Within PBEsol, WScBaNaO6 (F-43m) is found to have a compression modulus of 161 GPa.
HfAgScS4 (Imma) was studied in HSE06, where its calculated bandgap energy equals 1.56 eV.
Within HSE06, K2TeCl4 (I4/mmm) is found to have a calculated lowest direct bandgap of 3.219 eV.
Ta2W2S7Se (P3m1) was studied in rVV10, where its calculated bandgap energy equals 0.00 eV.